1. cadmium mercury zinc selenide (CdHgZn<sub>2</sub>Se<sub>4</sub>) (No. 156): Stillinger-Weber (force field) elastic constant C<sub>44</sub> 21.47 GPa, Voigt-Reuss-Hill Poisson ratio ν<sub>VRH</sub> 0.307, longitudinal sound speed in the polycrystalline material 3.899 km s⁻¹, transverse wave speed c<sub>T</sub> in a polycrystalline solid 2.059 km s⁻¹, θ<sub>D</sub>^el 233.8 K
2. AlB2-type niobium diboride: r2SCAN atomic volume 9.2 Å^3/atom
3. Zn6S3Se2Te (P-4m2): PET-OMat-S (machine-learned potential) elastic constant C<sub>44</sub> 37.36 GPa, Voigt-Reuss-Hill Poisson ratio ν<sub>VRH</sub> 0.291, longitudinal sound speed in the polycrystalline material 4.533 km s⁻¹, transverse wave speed c<sub>T</sub> in a polycrystalline solid 2.460 km s⁻¹, θ<sub>D</sub>^el 288.3 K
4. BaSrTa<sub>2</sub>N<sub>2</sub>O<sub>4</sub> (No. 107): r2SCAN D<sub>calc</sub> 8.121 g/cm³, nearest-neighbor distance averaged over all atoms 2.103 Å, lattice parameter a 5.681 Å, lattice parameter c 8.602 Å, average nearest-neighbor distance around Sr (CN = 12) 2.920 Å, average nearest-neighbor distance around Ba (CN = 12) 2.914 Å
5. SnPbSSe (Cm): PBEsol transverse wave speed c<sub>T</sub> in a polycrystalline solid 2.045 km s⁻¹, θ<sub>D</sub>^el 228.3 K
6. Rb<sub>2</sub>HgGeSe<sub>4</sub> (No. 121): HSE06 computed minimum direct band gap 2.653 eV
7. CdSnSeO<sub>6</sub> (No. 149): PBEsol m<sub>e</sub>* 0.22 mₑ
8. Ag<sub>2</sub>CdGeCl<sub>6</sub> (No. 146): PBEsol lowest q = 0 optical phonon frequency ν<sub>opt</sub> (minus sign if imaginary) 36.96 1/cm, average electronic part of the relative permittivity 4.897, zero-frequency electronic refractive index (directional average) 2.213, optical birefringence (extraordinary minus ordinary) -0.032
9. rhombohedral Br6InLi2Rb (R-3): r2SCAN D<sub>calc</sub> 3.477 g/cm³, nearest-neighbor distance averaged over all atoms 2.775 Å, lattice parameter a 6.823 Å, lattice parameter c 24.65 Å, average nearest-neighbor distance around Br (CN = 3) 2.735 Å
10. FeRh2In (P4/mmm): SevenNet-l3i5 (machine-learned potential) (remark: doubtful: it relaxed to a cell whose proportions differ from the given one's by over 8%; without LO-TO splitting) ω<sub>max</sub>(Γ) 186 1/cm
11. magnesium copper zinc oxide (MgCu<sub>2</sub>Zn<sub>2</sub>O<sub>5</sub>) (No. 160): SevenNet-l3i5 (machine-learned potential) VRH shear modulus G 22.86 GPa, E<sub>Hill</sub> 64.36 GPa, elastic constant C<sub>11</sub> 172.3 GPa, elastic constant C<sub>12</sub> 108.7 GPa, elastic constant C<sub>13</sub> 84.65 GPa, elastic constant C<sub>33</sub> 152.1 GPa
12. Cs2HgGeSe4 (I-4): r2SCAN ΔH<sub>f</sub> -0.84 eV/atom
13. Cu-Zn-Al compound Cu<sub>4</sub>ZnAl (No. 12), -1.5% biaxial strain in the (100) plane: BEEF-vdW computed band gap 0.00 eV
14. K<sub>2</sub>Li<sub>2</sub>SeTe (No. 99): PET-OMAD-S (machine-learned potential) elastic constant C<sub>44</sub> 12.33 GPa, Voigt-Reuss-Hill Poisson ratio ν<sub>VRH</sub> 0.242, longitudinal sound speed in the polycrystalline material 3.592 km s⁻¹, transverse wave speed c<sub>T</sub> in a polycrystalline solid 2.095 km s⁻¹, θ<sub>D</sub>^el 232.4 K
15. scandium aluminum gallium nitride (ScAl<sub>3</sub>Ga<sub>2</sub>N<sub>6</sub>) (No. 156): PBEsol elastic constant C<sub>13</sub> 107.1 GPa, elastic constant C<sub>33</sub> 330.4 GPa, elastic constant C<sub>44</sub> 64.83 GPa, Voigt-Reuss-Hill Poisson ratio ν<sub>VRH</sub> 0.296, longitudinal sound speed in the polycrystalline material 8.399 km s⁻¹, transverse wave speed c<sub>T</sub> in a polycrystalline solid 4.519 km s⁻¹
16. niobium vanadium carbide (NbV<sub>2</sub>C) (No. 63): PET-MAD-S 1.6 (machine-learned potential) (remark: without LO-TO splitting) ω<sub>max</sub>(Γ) 564 1/cm